First-principles data

HSE06 on r2SCAN geometries run on Ga2O3 in the amorphous phase, Ga atom (neighbours O at 1.86, 1.88, 1.99 and 2.02 Å; nearest metal Ga at 2.67 Å; 5.07 Å from the defect) with the most spin in its sphere at an O vacancy (charge +1; the missing O was bonded to 3 Ga; nearest metals Ga at 1.9 Å, Ga at 2.2 Å, Ga at 3.1 Å, Ga at 3.1 Å and Ga at 3.2 Å) (remark: not checked against measurements; a learned potential made the glass; this method's Ga and In couplings were 30 to 70% too small in two measured radicals; the isotropic part lacks core polarization; this form is never the stable one in HSE06) finished: ⁶⁹Ga isotropic HFC constant = 991 MHz, smallest-magnitude principal value of the ⁶⁹Ga hyperfine tensor = 942 MHz, principal value of A(⁶⁹Ga) with the second-largest magnitude = 945 MHz, principal value of A(⁶⁹Ga) with the largest magnitude = 1086 MHz
r2SCAN meta-GGA run on amorphous gallium-zinc oxide (5:1 Ga:Zn), Ga atom (neighbours O at 1.80, 1.83, 1.85 and 1.86 Å; nearest metal Ga at 3.12 Å; 4.22 Å from the defect) at an O vacancy holding one H (charge 0; as H on metal; the missing O was bonded to 3 Ga and 1 Zn; nearest metals Ga at 1.6 Å, Ga at 1.9 Å, Ga at 2.0 Å, Zn at 2.6 Å and Ga at 3.5 Å) (remark: not checked against measurements; a learned potential made the glass; this method's Ga and In couplings were 30 to 70% too small in two measured radicals; the isotropic part lacks core polarization; this form is never the stable one in HSE06) finished: ⁶⁹Ga isotropic HFC constant = 109 MHz, smallest-magnitude principal value of the ⁶⁹Ga hyperfine tensor = 105 MHz, principal value of A(⁶⁹Ga) with the second-largest magnitude = 106 MHz, principal value of A(⁶⁹Ga) with the largest magnitude = 115 MHz
r2SCAN meta-GGA run on In-Ga-Zn oxide (amorphous, 3:1:1 metal atomic ratio), Ga atom (neighbours O at 1.85, 1.85 and 2.03 Å; nearest metal In at 3.17 Å; 3.23 Å from the defect) with the most spin in its sphere at an O vacancy holding one H (charge 0; as H on metal; the missing O was bonded to 2 In and 2 Zn; nearest metals Zn at 1.8 Å, In at 2.1 Å, Zn at 2.5 Å, In at 2.5 Å and Zn at 3.7 Å) (remark: not checked against measurements; a learned potential made the glass; it may ionize in a larger cell; this method's Ga and In couplings were 30 to 70% too small in two measured radicals; the isotropic part lacks core polarization; this form is never the stable one in HSE06) finished: ⁶⁹Ga isotropic HFC constant = 3606 MHz, smallest-magnitude principal value of the ⁶⁹Ga hyperfine tensor = 3531 MHz, principal value of A(⁶⁹Ga) with the second-largest magnitude = 3532 MHz, principal value of A(⁶⁹Ga) with the largest magnitude = 3754 MHz
HSE06 on r2SCAN geometries run on amorphous Ga-Zn oxide (Ga:Zn = 2:1), Ga atom (neighbours O at 1.87, 1.91, 1.93, 1.93 and 2.07 Å; nearest metal Ga at 2.99 Å; 5.38 Å from the defect) at an O vacancy holding one H (charge 0; as H on metal; the missing O was bonded to 2 Ga and 1 Zn; nearest metals Zn at 1.7 Å, Ga at 1.8 Å, Ga at 2.2 Å, Zn at 3.8 Å and Zn at 3.8 Å) (remark: not checked against measurements; a learned potential made the glass; the structure isn't a minimum in HSE06; it may ionize in a larger cell; this method's Ga and In couplings were 30 to 70% too small in two measured radicals; the isotropic part lacks core polarization; this form is never the stable one in HSE06) finished: ⁶⁹Ga isotropic HFC constant = 117 MHz, smallest-magnitude principal value of the ⁶⁹Ga hyperfine tensor = 115 MHz, principal value of A(⁶⁹Ga) with the second-largest magnitude = 115 MHz, principal value of A(⁶⁹Ga) with the largest magnitude = 122 MHz
LAK on r2SCAN geometries run on amorphous InGaZnO4, Ga atom (neighbours O at 1.86, 1.86, 1.89 and 2.19 Å; H at 1.74 Å; nearest metal Zn at 3.03 Å; 1.74 Å from the defect) at an O vacancy holding one H (charge 0; as H on metal; the missing O was bonded to 2 In and 1 Zn; nearest metals In at 2.0 Å, In at 2.0 Å, Zn at 2.2 Å, Ga at 2.9 Å and Ga at 3.0 Å) (remark: not checked against measurements; a learned potential made the glass; it may ionize in a larger cell; the isotropic part lacks core polarization; this form is never the stable one in HSE06) finished: ⁶⁹Ga isotropic HFC constant = 65.1 MHz, smallest-magnitude principal value of the ⁶⁹Ga hyperfine tensor = 57.1 MHz, principal value of A(⁶⁹Ga) with the second-largest magnitude = 57.5 MHz, principal value of A(⁶⁹Ga) with the largest magnitude = 80.8 MHz
r2SCAN meta-GGA run on amorphous indium-gallium oxide (1:5 In:Ga), Ga atom (neighbours O at 1.82, 1.87 and 1.91 Å; nearest metal Ga at 2.85 Å; 2.47 Å from the defect) with the most spin in its sphere at an O vacancy holding one H (charge 0; as H on metal; the missing O was bonded to 3 Ga; nearest metals Ga at 1.9 Å, Ga at 1.9 Å, Ga at 2.5 Å, Ga at 3.3 Å and Ga at 3.5 Å) (remark: not checked against measurements; a learned potential made the glass; this method's Ga and In couplings were 30 to 70% too small in two measured radicals; the isotropic part lacks core polarization; this form is never the stable one in HSE06) finished: ⁶⁹Ga isotropic HFC constant = 2367 MHz, smallest-magnitude principal value of the ⁶⁹Ga hyperfine tensor = 2291 MHz, principal value of A(⁶⁹Ga) with the second-largest magnitude = 2298 MHz, principal value of A(⁶⁹Ga) with the largest magnitude = 2513 MHz
HSE06 on r2SCAN geometries run on In-Ga-Zn oxide (amorphous, 2:1:2 metal atomic ratio), Ga atom (neighbours O at 1.91, 1.93, 1.94 and 2.08 Å; H at 1.68 Å; nearest metal In at 2.96 Å; 1.58 Å from the defect) at an O vacancy holding one H (charge 0; as H on metal; the missing O was bonded to 2 In and 1 Ga; nearest metals Ga at 1.6 Å, In at 1.7 Å, Ga at 3.3 Å, In at 3.4 Å and Zn at 3.5 Å) (remark: not checked against measurements; a learned potential made the glass; it may ionize in a larger cell; this method's Ga and In couplings were 30 to 70% too small in two measured radicals; the isotropic part lacks core polarization; this form is never the stable one in HSE06) finished: ⁶⁹Ga isotropic HFC constant = -96.0 MHz, smallest-magnitude principal value of the ⁶⁹Ga hyperfine tensor = -82.0 MHz, principal value of A(⁶⁹Ga) with the second-largest magnitude = -103 MHz, principal value of A(⁶⁹Ga) with the largest magnitude = -104 MHz
HSE06 on r2SCAN geometries run on In-Ga-Zn oxide (amorphous, 3:2:1 metal atomic ratio), Ga atom (neighbours O at 1.82, 1.86, 1.88 and 1.93 Å; nearest metal In at 3.10 Å; 3.34 Å from the defect) at an O vacancy holding one H (charge 0; as H on metal; the missing O was bonded to 4 In; nearest metals In at 2.1 Å, In at 2.1 Å, In at 2.1 Å, In at 2.6 Å and In at 2.9 Å) (remark: not checked against measurements; a learned potential made the glass; it may ionize in a larger cell; this method's Ga and In couplings were 30 to 70% too small in two measured radicals; the isotropic part lacks core polarization; this form is never the stable one in HSE06) finished: ⁶⁹Ga isotropic HFC constant = 26.0 MHz, smallest-magnitude principal value of the ⁶⁹Ga hyperfine tensor = 24.2 MHz, principal value of A(⁶⁹Ga) with the second-largest magnitude = 25.4 MHz, principal value of A(⁶⁹Ga) with the largest magnitude = 28.3 MHz